DFT results

Calculations on TaSi₂C₃ (space group P3m1) (uniaxial [0001] strain of +2%, laterally clamped) with AM05 yield a DOS near EF (about ±0.2 eV) of 0.415 states/eV per atom, an E_strain of 6.311 meV/atom and an axial stress under uniaxial loading (tensile positive) of 8.424 GPa.
With SCAN, we obtain for MnAuNi (space group I4mm) (remark: not the ground state) a DOS near EF (about ±0.2 eV) of 0.501 states/eV per atom, a mean carrier speed at the Fermi energy of 4.730 10⁵ m/s, a spin polarization ratio near the Fermi energy of -36.78 % and a largest atomic spin magnetic moment of 3.878 Bohr magnetons.
Calculations on CrCuTe₄ (space group P2/m) (biaxially strained by +3% in the (100) plane) with HSEsol yield a DOS near EF (about ±0.2 eV) of 0.196 states/eV per atom, a spin polarization ratio near the Fermi energy of 37.10 %, a largest atomic spin magnetic moment of 3.415 Bohr magnetons, an E_strain of 12.53 meV/atom and an average in-plane stress (tensile positive) of 2.507 GPa.
With SCAN, we obtain for Pd₂Tl₃ (space group P-3m1) a DOS near EF (about ±0.2 eV) of 0.290 states/eV per atom.
Calculations on Ti2Au2NiCuZn2 (space group P-4m2) with DFT (PBEsol) yield a DOS near EF (about ±0.2 eV) of 0.659 states/eV per atom.
With DFT (PBEsol), we obtain for LiCo2Ge (space group Fm-3m) a DOS near EF (about ±0.2 eV) of 0.622 states/eV per atom, a mean carrier speed at the Fermi energy of 3.595 10⁵ m/s, a GH of 105.3 GPa, a Hill-averaged Young's modulus of 263.0 GPa, an elastic stiffness coefficient c11 of 277.3 GPa and an elastic stiffness coefficient c12 of 122.3 GPa.
Calculations on NbCuNi₆ (space group Cmmm) (4 GPa) with BEEF-vdW yield a DOS near EF (about ±0.2 eV) of 1.080 states/eV per atom.
With DFT (PBEsol), we obtain for Sc₃PdNi₂ (space group P4/mmm) a DOS near EF (about ±0.2 eV) of 0.607 states/eV per atom, a GH of 44.10 GPa, a Hill-averaged Young's modulus of 118.0 GPa, an elastic stiffness coefficient c11 of 168.6 GPa, an elastic stiffness coefficient c12 of 91.00 GPa and an elastic stiffness coefficient c13 of 100.7 GPa.